Calculated properties

rev-vdW-DF2//r2SCAN+rVV10 predicts that the etch step (*O)3SiBr + HCl(g) → (*O)2SiBrCl + *OH (HCl breaking the Si-O back bond) on (101) surface of α-cristobalite SiO2 with a single-silanol density of 4.9 nm⁻² (supercell cross-section 1.63 nm²) (remark: r2SCAN+rVV10 missed its lab check on barriers) has a ΔE‡ relative to the adsorbed reactants of 1.62 eV, a relative TS energy (separated reactants = 0) of 1.30 eV and a reverse barrier of 0.37 eV.

r2SCAN+rVV10 gives the etch step (*Si)SiBr3 + *Si-Br → *Si-*Si + SiBr4(g), where the two that stay were already bonded before the step (SiBr4 leaving, with a neighbour's Br; once the site has reacted with 2 HBr) on Si(100)(2×1)-Br, one Br atop each dimer atom (1.18 nm^2 surface supercell) (remark: this method missed its lab check on barriers; includes the strain of a crowded layer) an E_a of 0.65 eV, a barrier for the reverse step, starting from the adsorbed products of 0.67 eV and an overall activation barrier including product desorption (maximum energy increase from any state to a subsequent one) of 0.65 eV.

r2SCAN+rVV10 predicts that the reaction BH3(g) → BH2* + H* (dissociative adsorption; BH2 goes to the Ge atom and H to the Si atom) at neighbouring atoms of two dimers in one row (bare Si and bare Ge) on clean Si(001)-(2×1) surface (periodic surface cell, 2.36 nm²) (remark: this method missed its lab check on barriers; a higher saddle may lie on the way; the saddle covers only a later part of the step) has a forward reaction barrier from the adsorbed state of 1.14 eV, a saddle-point energy relative to the separated reactants of -1.05 eV and a reverse barrier of 0.38 eV.

RPBE//r2SCAN+rVV10 gives the reaction C6H6 → C6H5* + H* (by C-H scission, with the H going to the surface's N) on TiN(100) (clean surface) (simulation cell cross-section 1.16 nm²) (remark: r2SCAN+rVV10 missed its lab check on barriers; its electronic state is in doubt) a transition-state energy relative to the adsorbed state of 1.27 eV and an E_TS − E(separated reactants) of 1.68 eV.

rev-vdW-DF2//r2SCAN+rVV10 gives the etch step (*N)2SiF2 + CH3F(g) → (*N)SiF3 + *N(CH3) (CH3F breaking the Si-N back bond; once the site has reacted with 1 HF) on amorphous Si3N4 with F and NH surface densities of 4.3 and 4.3 nm⁻², respectively (reacting Si: initial d(Si-F) = 1.58, 1.58 Å, d(Si-N) = 1.72, 1.74 Å, 1.72 Å bond broken, 1.16 nm² supercell) (remark: r2SCAN+rVV10 missed its lab check on barriers; its edge-sharing tetrahedra may be unusually reactive; one patch of a glass that a learned potential made; one site of one small amorphous model; the surface is metastable, as it has a lower form) a ΔE‡ relative to the adsorbed reactants of 2.61 eV, a relative TS energy (separated reactants = 0) of 2.25 eV, a reverse barrier of 3.16 eV and an effective activation energy E_a,eff (greatest rise from any state to any later state) of 2.61 eV.

ωB97M-V//r2SCAN+rVV10 predicts that the reaction C3H9OSi* + H2O → C3H10OSi + OH* at a full inhibitor layer of (dimethylamino)trimethylsilane (bound by SiMe3(NMe2) + H* → SiC3H9* + C2H7N; 2.5 per nm²) on amorphous HfO2 surface with an OH density of 6.7 nm⁻² (simulation cell cross-section 1.19 nm²) (remark: r2SCAN+rVV10 missed its lab check on layers' densities and losses; one patch of a glass that a learned potential made) has a transition-state energy relative to the adsorbed state of 1.17 eV, an E_TS − E(separated reactants) of 0.15 eV, a reaction energy from the separated reactants to the adsorbed products of -0.11 eV, a reaction energy from the separated reactants to the separated products of 0.55 eV and a desorption energy of the gaseous by-product of 0.66 eV.